Computed values

crystal; symmetry; case; method; remark; result
CdHfO3; R-3; -; MACE-MPA-0 (machine-learned potential); -; "modulus of rigidity (Hill average) 41.14 GPa; aggregate Young's modulus Y (VRH) 112.0 GPa; elastic stiffness coefficient c11 242.9 GPa; elastic stiffness coefficient c12 128.0 GPa; elastic stiffness coefficient c13 81.56 GPa; elastic stiffness coefficient c33 175.4 GPa"
Fe3Ru2Pt4Ni3; P2/m; -; PET-OMat-S (machine-learned potential); not the ground state; "modulus of rigidity (Hill average) 100.3 GPa; aggregate Young's modulus Y (VRH) 217.4 GPa; Voigt-Reuss-Hill Poisson ratio ν_VRH 0.084; longitudinal sound speed in the polycrystalline material 3.989 km s⁻¹; transverse elastic wave velocity in the polycrystal 2.688 km s⁻¹; Θ_D (elastic) 369.5 K"
Ca2MnN3; P-1; -; PET-OMat-S (machine-learned potential); -; "modulus of rigidity (Hill average) 49.34 GPa; aggregate Young's modulus Y (VRH) 126.8 GPa; Voigt-Reuss-Hill Poisson ratio ν_VRH 0.285; longitudinal sound speed in the polycrystalline material 6.731 km s⁻¹; transverse elastic wave velocity in the polycrystal 3.691 km s⁻¹; Θ_D (elastic) 514.1 K"
In3AlP2Sb2; Cm; -; SevenNet-0 (machine-learned potential); -; "modulus of rigidity (Hill average) 16.37 GPa; aggregate Young's modulus Y (VRH) 43.95 GPa; Voigt-Reuss-Hill Poisson ratio ν_VRH 0.342; Vickers hardness predicted by an empirical model 2.473 GPa; longitudinal sound speed in the polycrystalline material 3.785 km s⁻¹; transverse elastic wave velocity in the polycrystal 1.855 km s⁻¹"
SrPtTeO6; P312; -; DFT (PBEsol); -; "modulus of rigidity (Hill average) 45.91 GPa; aggregate Young's modulus Y (VRH) 120.2 GPa; elastic stiffness coefficient c11 218.4 GPa; elastic stiffness coefficient c12 115.2 GPa; elastic stiffness coefficient c13 63.08 GPa"
W3GaC2; P63/mmc; -; PET-OMat-S (machine-learned potential); -; "modulus of rigidity (Hill average) 97.12 GPa; aggregate Young's modulus Y (VRH) 254.4 GPa; elastic stiffness coefficient c11 338.6 GPa; elastic stiffness coefficient c12 132.6 GPa; elastic stiffness coefficient c13 186.6 GPa; elastic stiffness coefficient c33 317.0 GPa"
CdHgZn2Te4; Pm; -; PET-OMat-S (machine-learned potential); -; "modulus of rigidity (Hill average) 16.35 GPa; aggregate Young's modulus Y (VRH) 42.82 GPa; Voigt-Reuss-Hill Poisson ratio ν_VRH 0.309; longitudinal sound speed in the polycrystalline material 3.143 km s⁻¹; transverse elastic wave velocity in the polycrystal 1.651 km s⁻¹; Θ_D (elastic) 171.3 K"
Sn2HfGe3Se12; P1; -; MACE-MPA-0 (machine-learned potential); -; "modulus of rigidity (Hill average) 7.84 GPa; aggregate Young's modulus Y (VRH) 18.74 GPa; Voigt-Reuss-Hill Poisson ratio ν_VRH 0.195; longitudinal sound speed in the polycrystalline material 2.073 km s⁻¹; transverse elastic wave velocity in the polycrystal 1.276 km s⁻¹; Θ_D (elastic) 134.4 K"
Pd2AgSn; P4/mmm; -; PET-OMat-S (machine-learned potential); -; "modulus of rigidity (Hill average) 32.26 GPa; aggregate Young's modulus Y (VRH) 88.93 GPa; elastic stiffness coefficient c11 160.9 GPa; elastic stiffness coefficient c12 85.41 GPa; elastic stiffness coefficient c13 113.5 GPa; elastic stiffness coefficient c33 154.2 GPa"
Cu6PNbS8; P-4m2; -; SevenNet-l3i5 (machine-learned potential); -; "modulus of rigidity (Hill average) 12.24 GPa; aggregate Young's modulus Y (VRH) 32.13 GPa; elastic stiffness coefficient c11 46.44 GPa; elastic stiffness coefficient c12 24.75 GPa; elastic stiffness coefficient c13 17.65 GPa; elastic stiffness coefficient c33 44.88 GPa"
PtCu6; R-3; on the lattice of NiCu6; EAM (force field); -; "modulus of rigidity (Hill average) 55.83 GPa; aggregate Young's modulus Y (VRH) 147.9 GPa; elastic stiffness coefficient c11 237.4 GPa; elastic stiffness coefficient c12 102.0 GPa; elastic stiffness coefficient c13 83.34 GPa; elastic stiffness coefficient c33 253.5 GPa"
Sn13C; Imm2; -; PET-OMAD-S (machine-learned potential); -; "modulus of rigidity (Hill average) 17.69 GPa; aggregate Young's modulus Y (VRH) 46.84 GPa; Voigt-Reuss-Hill Poisson ratio ν_VRH 0.324; longitudinal sound speed in the polycrystalline material 3.396 km s⁻¹; transverse elastic wave velocity in the polycrystal 1.733 km s⁻¹; Θ_D (elastic) 183.4 K"
Co4Pt5Cu; P4/mmm; -; EAM (force field); -; "modulus of rigidity (Hill average) 63.86 GPa; aggregate Young's modulus Y (VRH) 175.1 GPa; elastic stiffness coefficient c11 332.0 GPa; elastic stiffness coefficient c12 158.4 GPa; elastic stiffness coefficient c13 204.0 GPa; elastic stiffness coefficient c33 251.8 GPa"
RbZn4P3; R-3m; on the lattice of KZn4P3; DFT (PBEsol); -; "modulus of rigidity (Hill average) 36.97 GPa; aggregate Young's modulus Y (VRH) 93.12 GPa; elastic stiffness coefficient c11 133.8 GPa; elastic stiffness coefficient c12 45.89 GPa; elastic stiffness coefficient c13 32.06 GPa"
CaLaGdCu6; P6/mmm; -; PET-OMat-S (machine-learned potential); -; "modulus of rigidity (Hill average) 17.52 GPa; aggregate Young's modulus Y (VRH) 47.96 GPa; maximum zone-centre vibrational frequency of the computational cell 217.3 cm^-1; total energy with respect to the P-6m2-ordered phase 0.633 meV atom⁻¹; Voigt-Reuss-Hill Poisson ratio ν_VRH 0.368; longitudinal sound speed in the polycrystalline material 3.548 km s⁻¹"
Zr2MnIr2CuAl2; Fmm2; -; PET-OMat-S (machine-learned potential); -; "modulus of rigidity (Hill average) 64.54 GPa; aggregate Young's modulus Y (VRH) 170.9 GPa; maximum zone-centre vibrational frequency of the computational cell 323.8 cm^-1; energy difference ΔE with respect to the P-4m2 arrangement having 100% dissimilar-atom pairs 43.33 meV atom⁻¹; Voigt-Reuss-Hill Poisson ratio ν_VRH 0.324; longitudinal sound speed in the polycrystalline material 4.982 km s⁻¹"